Simulation summary

Within r2SCAN+rVV10, the etch step (*O)Si(OH)3 + HF(g) → *OH + SiF(OH)3(g) (HF breaking the last Si-O back bond; once the site has reacted with 1 H2O) on α-quartz SiO2(0001) surface with 9.7 geminal OH groups per nm² (1.44 nm² surface cell) is found to have an E_HOMO − E_vac of the slab before reaction of -7.95 eV, a lowest unoccupied level of the slab relative to the vacuum level before reaction of -1.64 eV, a slab HOMO energy vs. vacuum after reaction, with any gas-phase product removed of -8.13 eV and a lowest unoccupied energy level of the slab relative to vacuum after the reaction step and removal of any gaseous product of -1.89 eV. Within r2SCAN+rVV10, the etch step (*Si)(*SiH)2SiH + CF3(g) → (*Si)(*SiH)2Si• + CHF3(g) (CF3• taking H) on Si(110) with a single hydrogen atom chemisorbed on each first-layer silicon atom (1.25 nm² surface cell) (remark: its k-points omit Γ, so the gap may be too wide) is found to have an E_HOMO − E_vac of the slab before reaction of -5.31 eV, a lowest unoccupied level of the slab relative to the vacuum level before reaction of -3.23 eV and a slab HOMO energy vs. vacuum after reaction, with any gas-phase product removed of -5.07 eV.